Simulation summary

Within r²SCAN with half a core hole, an O atom (of a hydroxyl; neighbours Zn at 1.97 Å (which has 4 O), Ga at 2.21 Å (5 O), In at 2.25 Å (6 O); H at 0.968 Å; 0.97 Å from the defect) at interstitial H (charge +1; as a hydroxyl; nearest metals Zn at 2.5 Å, Ga at 2.7 Å, In at 2.8 Å, Zn at 2.9 Å and Zn at 3.0 Å) in low-density a-InGaZnO₄ (ρ = 5.53 g/cm³) (spectrum broadened by 1 eV, photon energies calibrated using the experimental ZnO peak) (remark: not checked against measurements; a learned potential made the glass) is found to have an oxygen K-edge photoabsorption cross section at peak 1 of 3 of 1.28 Mb, a peak absorption cross section at the oxygen K edge (2nd peak out of 3) of 0.90 Mb and a maximum cross-section of the 3rd of 3 peaks in the O K-edge absorption spectrum of 0.82 Mb.